r2SCAN, against HSE06's band edges gives interstitial H in InGa3O6 in P-1 a formation energy of interstitial H⁺ at the valence-band top, from H2 gas of -2.24 eV.
r2SCAN, against HSE06's band edges predicts that a H interstitial in tetragonal MgO$_2$Zn in P4/mmm has a formation energy of interstitial H⁺ at the valence-band top, from H2 gas of -0.14 eV.
r2SCAN, against HSE06's band edges gives a H interstitial in cubic CaIn$_2$O$_4$ in Fd$\bar{3}$m a formation energy of interstitial H⁺ at the valence-band top, from H2 gas of -1.45 eV.
r2SCAN+rVV10, against HSE06's band edges predicts that a H interstitial in rhombohedral AlAsSi$_2$Te$_6$ in R3 has a formation energy of interstitial H⁺ at the valence-band top, from H2 gas of 0.89 eV.
r2SCAN, against HSE06's band edges gives a H interstitial in cubic spinel GeO$_4$Zn$_2$ in Fd$\bar{3}$m a formation energy of interstitial H⁺ at the valence-band top, from H2 gas of -1.36 eV.